First-principles data

| Compound | Case | Method | Remark | in-plane infrared intensity Ix + Iy per cell [km/mol] |
|---|---|---|---|---|
| α-cristobalite SiO₂(101) surface with 4.9 single silanol groups per nm² | band of the bend of OH bonded to Si (mixed with the Si-O stretch of OH bonded to Si; motion of the slab's own bonds; the 2nd highest in wavenumber of 3 such; one mode per cell) at the reacting site after the step Hf-O-H* + ZnEt2 → Hf-O-ZnEt* + C2H6 (earlier: HfCl4 binds at O-H and loses Cl as HCl, then H2O replaces the grafted group's Cl with OH, releasing HCl (three times)), 1.6 nm² cell | DFT-PBEsol | not checked against measurements; another conformer than in r2SCAN+rVV10; the product may have lower forms; rough, from few k-points | 30 |